{"compound": "clean TiN (100) facet", "system": "reaction MoCl5 → MoCl4* + Cl* at a full inhibitor layer of benzoic acid (bound by PhCOOH → C7H5O2* + ½ H2; 5.6 per nm²), 1.78 nm² cell, gas at 10 Pa", "method": "transition-state theory on r2SCAN+rVV10", "remark": "not checked against measurements; a surface atom is drawn up, over an unknown barrier; each molecule is taken to wait as the bound ion; from a constrained structure, not a true saddle; with estimated vibrations", "decadic logarithm of the reaction probability per incident molecule at 400 °C": -34.9}